Simulation summary

At the r2SCAN+rVV10//rev-vdW-DF2 level, the sublimation 2 Al(tmeda)H3(s) → Al2C12H38N4(g) (one-dimensional polymer, space group P21/c, primitive-cell Z = 4) (remark: the same calculation in rev-vdW-DF2 missed its lab check on differences between like compounds) shows a static sublimation energy without vibrational contributions of 185.2 kJ mol⁻¹ and an enthalpy change on sublimation at 298 K of 179.1 kJ mol⁻¹.